Computed values

Calculations on Cu3Al2RhO6 in C2/m with AM05 (remark: doubtful: it includes the strain energy of another functional's geometry) yield a mixing enthalpy with respect to R-3m CuRhO2 and R-3m CuAlO2 of -9.732 meV atom⁻¹.